{"formula": "non-crystalline In-Zn oxide of metal composition In:Zn = 1:2", "case": "Zn atom (bonded to 5 O; 2.81 Å from the defect) at interstitial H (charge -1; as H on metal; nearest metals In at 1.9 Å, In at 2.0 Å, Zn at 2.8 Å, In at 2.9 Å and Zn at 3.1 Å)", "xc": "LAK on r²SCAN geometries", "remark": "such values missed their lab check; a learned potential made the glass; usually not the lowest form at this charge", "zinc-67 quadrupolar coupling C_Q [MHz]": 16.2}
{"formula": "amorphous Ga-Zn oxide (Ga:Zn = 1:2)", "case": "Zn atom (bonded to 4 O at 1.92 to 2.01 Å), defect-free, quenched sample 7", "xc": "r2SCAN", "remark": "such values missed their lab check; a learned potential made the glass; the sign means little, as η is near 1", "zinc-67 quadrupolar coupling C_Q [MHz]": -14.9, "EFG tensor asymmetry": 0.99}
{"formula": "non-crystalline Ga-Zn oxide of metal composition Ga:Zn = 1:5", "case": "Zn atom (bonded to 4 O at 1.94 to 2.23 Å), defect-free, melt-quenched sample 3", "xc": "HSE06 on r²SCAN geometries", "remark": "such values missed their lab check; a learned potential made the glass", "zinc-67 quadrupolar coupling C_Q [MHz]": 22.0}
{"formula": "amorphous In-Zn oxide (In:Zn = 1:5)", "case": "Zn atom (bonded to 4 O; 2.09 Å from the defect) at an O vacancy (charge +2; the missing O was bonded to 4 Zn; nearest metals Zn at 2.1 Å, Zn at 2.4 Å, Zn at 2.5 Å, Zn at 3.1 Å and Zn at 3.2 Å)", "xc": "r2SCAN", "remark": "such values missed their lab check; a learned potential made the glass; includes a lasting rearrangement of the glass", "zinc-67 quadrupolar coupling C_Q [MHz]": 38.8, "EFG tensor asymmetry": 0.19}